Calculated properties

PBEsol ΔSCF on r2SCAN+rVV10 geometries predicts that an F atom (in F5Mo; bonded to Mo; F-Mo 1.88 Å; one of 4 alike) of reacted MoF6 (split into F5Mo (on O) and F (on Hf)) on monoclinic HfO2(001) after amination, with bridge-bonded NH2 at 3.8 nm⁻² and bridge-bonded OH at 3.8 nm⁻² (areal coverage of 0.95 per square nanometer) (remark: its lab check passed, but had no case like this; the surface is metastable, as it has a lower form; other products may be lower) has a core-level F 1s binding energy (from the vacuum level of the adsorbate-free surface, calibrated to one measured line) of 689.34 eV.